DFT results

When a neutral oxygen monovacancy (v(O)) (2-fold site) in orthorhombic magnesium metavanadate (MgV2O6) [Amm2, no. 38] (36-site supercell) is calculated with PBEsol (remark: doubtful: the moment doesn't fit the electron count, so bands are partly filled on this k-mesh), the total spin magnetic moment of the cell is 1.778 Bohr magnetons and the largest local spin magnetic moment μ_spin is 0.640 Bohr magnetons.